First-principles data

compound	system	theory	remark	isotropic principal value of the elastic dipole (positive if it expands the crystal) (charge +1, Fermi level at the valence band top) [eV]
diamond cubic Si	point defect K_{i}, in the energetically most favorable arrangement on its migration route	hybrid DFT (HSE06)	the same calculation in r2SCAN missed its lab check	16.1